barium molybdate (BaMoO$_{4}$) in No. 63
functional: HSE06 hybrid DFT
remark: doubtful: it includes the strain energy of another functional's geometry
E$_{form}$: -2.54 eV per atom
measured: BaMoO4 (I41/a): formation enthalpy = -368.5 kcal/mol (298 K)

Pb$_{2}$AlTaO$_{6}$ in No. 225
functional: DFT-LDA
remark: doubtful: it includes the strain energy of another functional's geometry
E$_{form}$: -2.57 eV per atom

In$_{2}$AlGaB$_{2}$P$_{6}$ in No. 1
functional: RPA@r2SCAN
E$_{form}$: -0.30 eV per atom

Ag$_{3}$CuAl$_{4}$ in No. 123
functional: HSE06 hybrid DFT
remark: doubtful: it includes the strain energy of another functional's geometry
E$_{form}$: -0.01 eV per atom

TaMoZn$_{4}$ in No. 216
functional: SevenNet-0 (machine-learned potential)
E$_{form}$: -0.05 eV per atom

In$_{5}$Sb$_{3}$Te$_{3}$ in No. 25
functional: r2SCAN meta-GGA
E$_{form}$: -0.33 eV per atom

CaCu4In in F-43m
functional: MS-PBEl
remark: doubtful: it includes the strain energy of another functional's geometry
E$_{form}$: -0.16 eV per atom

MgCd$_{5}$Se$_{4}$Te$_{2}$ in No. 156
functional: PBEsol+D3
E$_{form}$: -0.55 eV per atom

Ti$_{2}$MoTe$_{6}$ in No. 12
functional: rVV10
E$_{form}$: -0.41 eV per atom

LuTaO4 in Cmc21
functional: r2SCAN meta-GGA
E$_{form}$: -3.45 eV per atom

Na$_{2}$HgSe$_{2}$ in No. 139
functional: PET-OMAD-S (machine-learned potential)
E$_{form}$: -0.71 eV per atom

La$_{3}$MoO$_{6}$ in No. 148
functional: r2SCAN meta-GGA
remark: not the ground state
E$_{form}$: -3.19 eV per atom

Sn$_{3}$ZnSeTe$_{3}$ in No. 38
functional: r2SCAN meta-GGA
E$_{form}$: -0.31 eV per atom

VCo$_{3}$Ga$_{4}$ in No. 123
functional: DFT-LDA
remark: doubtful: it includes the strain energy of another functional's geometry
E$_{form}$: -0.27 eV per atom

CuSnBi in P63mc
functional: WC
remark: doubtful: it includes the strain energy of another functional's geometry
E$_{form}$: 0.08 eV per atom

HfZrSn$_{2}$Se$_{4}$Te$_{4}$ in No. 12
functional: r2SCAN meta-GGA
remark: doubtful: it includes the strain energy of another functional's geometry
E$_{form}$: -0.72 eV per atom

TaRu$_{2}$Cu in No. 119
functional: r2SCAN meta-GGA
E$_{form}$: -0.05 eV per atom

Zr$_{3}$Ta$_{6}$BC$_{2}$ in No. 12
functional: GGA-PBEsol
E$_{form}$: -0.36 eV per atom

Tl2MnSnS4 in I-42m
functional: HSE06 hybrid DFT
E$_{form}$: -0.62 eV per atom

Ca$_{2}$AuCu in No. 225
functional: HSE06 hybrid DFT
E$_{form}$: -0.38 eV per atom

HfW2O8 in P-3m1
functional: DFT-LDA
E$_{form}$: -2.80 eV per atom

Cd$_{5}$S$_{4}$Se in No. 8
functional: HSE06 hybrid DFT
E$_{form}$: -0.78 eV per atom

KAgAcScSe$_{4}$ in No. 10
functional: optB86b-vdW
E$_{form}$: -1.41 eV per atom

silver tungsten sulfide (Ag$_{2}$WS$_{4}$) in No. 121
functional: SCAN
remark: doubtful: it includes the strain energy of another functional's geometry
E$_{form}$: -0.36 eV per atom

Ti$_{3}$W$_{3}$Ge$_{2}$Si in No. 189
functional: rMS-RPBEl
E$_{form}$: -0.42 eV per atom

V4Se3S5 in Cm
functional: r2SCAN+D3(BJ)
E$_{form}$: -1.00 eV per atom

Ti$_{2}$SnO$_{6}$ in No. 162
functional: RPA@r2SCAN
E$_{form}$: -2.73 eV per atom

TiSn$_{2}$S$_{6}$ in No. 12
functional: HSE06+D3(BJ)
E$_{form}$: -0.89 eV per atom

Ba$_{4}$LiZn in No. 123
functional: GGA-PBEsol
E$_{form}$: -0.04 eV per atom

MgCu$_{2}$PbTe$_{4}$ in No. 121
functional: HSE06 hybrid DFT
E$_{form}$: -0.39 eV per atom

MgZn$_{4}$Te$_{5}$ in No. 82
functional: PET-OMAD-S (machine-learned potential)
E$_{form}$: -0.48 eV per atom

BaBe$_{2}$PAs in No. 107
functional: SevenNet-0 (machine-learned potential)
remark: doubtful: it relaxed to a cell whose proportions differ from the given one's by over 8%
E$_{form}$: -0.70 eV per atom